| compound | space group | functional | mean nearest-neighbour (NN) distance of iodine for a coordination number of 4 [angstrom] |
|---|---|---|---|
| PbTl₂I₄ | C2/m | GGA-PBEsol | 3.351 |
| InNa₃I₅Cl | P1 | r²SCAN | 3.187 |